{"compound": "(101)-oriented tetragonal GaZr surface", "space_group": "No. 141", "system": "outermost layer Zr, subsurface Ga and Zr", "method": "r²SCAN", "outer atoms move out from slab middle (Zr) [Å]": -0.32}
{"compound": "(001)-oriented orthorhombic LiRbBr2 surface", "space_group": "No. 63", "system": "outermost layer a half-occupied layer of RbLiBr, subsurface Br, from the bulk band edges", "method": "HSE", "electron affinity [eV]": 0.78}
{"compound": "(001)-oriented orthorhombic Pd3Se surface", "space_group": "No. 63", "system": "outermost layer a half-occupied layer of Pd, subsurface Pd2Se", "method": "r²SCAN", "tensile surface stress averaged over directions [N/m]": 1.4}
{"compound": "monoclinic ZnMg2S3", "space_group": "No. 9", "system": "Eu-for-Zn substitution", "method": "r2SCAN with HSE06 band edges", "zero phonon line (electron capture at charge +1) [eV]": 2.82, "relaxation energy (electron capture at charge +1) [eV]": 0.24, "mean phonon energy (electron capture at charge +1) [meV]": 40, "lower bound on the Huang Rhys factor (electron capture at charge +1)": 6.1, "classical barrier to nonradiative capture (electron capture at charge +1) [eV]": 6.77, "emission peak if radiative (electron capture at charge +1) [eV]": 2.57}
{"compound": "BiMgO3", "space_group": "R3", "system": "(01-12) surface, ending in O over O and BiMg and, on the other side, ending in 2 O over Bi", "method": "r²SCAN", "mean surface energy [J/m²]": 0.62, "mean tensile surface stress averaged over directions [N/m]": 1.5}
{"compound": "orthorhombic BaSi6ON8", "space_group": "No. 44", "system": "F-for-O substitution, in the growth that favours it most", "method": "r2SCAN with HSE06 band edges", "remark": "further charges may be stable", "formation energy with Fermi level in mid gap [eV]": 2.27}
{"compound": "(100)-oriented rock-salt barium monotelluride surface", "system": "outermost layer BaTe, subsurface BaTe", "method": "r2SCAN+rVV10", "surface energy [J/m²]": 0.38}
{"compound": "P2Te2O9", "space_group": "Cc", "system": "Sn on Te's site, site 4a at 0.03 0.47 0.06, in the growth that favours it most", "method": "r2SCAN with HSE06 band edges", "remark": "further charges may be stable", "formation energy with Fermi level at valence band top (charge 0) [eV]": 1.35, "formation energy with Fermi level at valence band top (charge -1) [eV]": 4.56, "formation energy with Fermi level at valence band top (charge -2) [eV]": 7.83}
{"compound": "(110)-oriented orthorhombic Cd4OS3 surface", "space_group": "No. 31", "system": "outermost layer S, subsurface Cd and S, from the bulk band edges", "method": "r²SCAN", "ionization energy [eV]": 6.46}
{"compound": "zinc-blende gallium monoarsenide", "system": "Se-for-As substitution adjacent to an O-for-As substitution", "method": "r²SCAN", "remark": "the host may rearrange around O_As–Se_As(0)", "metastable transition level above valence band (+1/0) [eV]": -0.06}
{"compound": "4H-zinc monosulfide", "system": "P-for-S substitution, site 2a at 0 0 0.19, in the growth that favours it most", "method": "r2SCAN with HSE06 band edges", "formation energy with Fermi level at valence band top (charge +3) [eV]": 1.42, "formation energy with Fermi level at valence band top (charge +2) [eV]": 0.99, "formation energy with Fermi level at valence band top (charge +1) [eV]": 1.10, "formation energy with Fermi level at valence band top (charge 0) [eV]": 1.34, "formation energy with Fermi level at valence band top (charge -1) [eV]": 2.31}
{"compound": "(100)-oriented monoclinic Cu5YBa2S6 surface", "space_group": "No. 12", "system": "outermost layer Ba, subsurface S, from the bulk band edges", "method": "r²SCAN", "ionization energy [eV]": 2.48}
{"compound": "zinc-blende ZnSe", "space_group": "F-43m", "system": "Li on Zn's site next to N on Se's site", "method": "HSE", "remark": "the host may rearrange around Li_Zn–N_Se(+1)", "binding energy (positive if they attract) (Li_Zn(-1) + N_Se(-1) + 3 h⁺ → Li_Zn–N_Se(+1)) [eV]": 0.71}
{"compound": "(100)-oriented cubic erbium dialuminide surface", "space_group": "No. 227", "system": "outermost layer a half-occupied layer of Er, subsurface 2 Al", "method": "r²SCAN", "outer atoms move out from slab middle (Er) [Å]": -0.10}
{"compound": "(110)-oriented fluorite-type barium difluoride surface", "system": "outermost layer a half-occupied layer of BaF2, subsurface BaF2, from the bulk band edges", "method": "r²SCAN", "electron affinity [eV]": -0.13}
{"compound": "gamma-tellurium(IV) oxide", "system": "Sn-for-Te substitution", "method": "r2SCAN with HSE06 band edges", "remark": "further charges may be stable", "unpaired electrons (charge 0)": 0.00, "unpaired electrons (charge -1)": 1, "unpaired electrons (charge -2)": 0.00}
{"compound": "θ-aluminum(III) oxide", "space_group": "No. 12", "system": "interstitial O, in the growth that favours it most", "method": "r2SCAN with HSE06 band edges", "remark": "further charges may be stable", "formation energy with Fermi level in mid gap [eV]": 3.48}
{"compound": "La4Bi2S9", "space_group": "Pnma", "system": "interstitial H", "method": "r2SCAN+rVV10 with HSE06 band edges", "transition level above valence band (+1/-1) [eV]": 0.93, "transition level below conduction band (+1/-1) [eV]": 0.78}
{"compound": "(110)-oriented orthorhombic Bi3GeS6 surface", "space_group": "No. 36", "system": "outermost layer S, subsurface Bi", "method": "r2SCAN+rVV10", "outer atoms move out from slab middle (S) [Å]": -0.11}
{"compound": "(010)-oriented monoclinic Bi2In5Te surface", "space_group": "No. 8", "system": "outermost layer In3Te, subsurface In2Bi2", "method": "r2SCAN+rVV10", "work function [eV]": 4.00}
{"compound": "(100)-oriented cubic PtBaP surface", "space_group": "No. 198", "system": "outermost layer P, subsurface BaPt", "method": "r²SCAN", "work function [eV]": 2.98}
{"compound": "(001)-oriented triclinic selenium monosulfide surface", "space_group": "No. 1", "system": "outermost layer a half-occupied layer of Se, subsurface S, S, Se and Se and, on the other side, outermost layer a half-occupied layer of Se, subsurface S, Se and Se", "method": "r2SCAN+rVV10", "mean surface energy [J/m²]": 0.28, "filled surface states above valence top [eV]": 0.15, "mean tensile surface stress averaged over directions [N/m]": 0.0}
{"compound": "(001)-oriented orthorhombic ZnPdY surface", "space_group": "No. 62", "system": "outermost layer Zn, subsurface Pd", "method": "r²SCAN", "work function [eV]": 4.02}
{"compound": "rutile TiO2", "space_group": "P42/mnm", "system": "Al on Ti's site next to Nb on Ti's site", "method": "HSE", "remark": "sensitive to the host's soft mode", "transition level above valence band (+2/+1) [eV]": 0.30, "transition level below conduction band (+2/+1) [eV]": 3.08, "transition level above valence band (+1/0) [eV]": 0.36, "transition level below conduction band (+1/0) [eV]": 3.02, "transition level above valence band (0/-1) [eV]": 3.07, "transition level below conduction band (0/-1) [eV]": 0.31}